DFT results

## reaction Sc(MeCp)* → Sc* + (MeCp)* on Sc/Si-terminated ScSi(010) (axes c < a < b)
rev-vdW-DF2 results
remark: the saddle has no imaginary mode on a rigid slab; DFT didn't follow the whole path
TS Sc···C distance (bond cleavage): 3.02 Å
Bader charge on the adsorbate in the transition state (net): -0.36 e
ZPVE correction to the forward barrier height: 0.02 eV